{"compound": "PrHg(111) on top of CaGa4O7(100)", "method": "r2SCAN+rVV10", "shortest film–substrate distance [Å]": 2.44, "interfacial dipole shift [eV]": -1.24}
{"compound": "I41/amd YPO4(110) on Fd-3m Si(111), fit 2", "method": "r2SCAN+rVV10", "shortest film–substrate distance [Å]": 1.83}
{"compound": "bismuth ruthenate (111) on top of hexagonal boron nitride (0001)", "method": "r2SCAN+rVV10", "shortest film–substrate distance [Å]": 2.93, "interfacial dipole shift [eV]": 0.397}
{"compound": "calcium(100) on top of iridium triphosphide (100)", "method": "r2SCAN+rVV10", "shortest film–substrate distance [Å]": 2.73, "interfacial dipole shift [eV]": -2.50}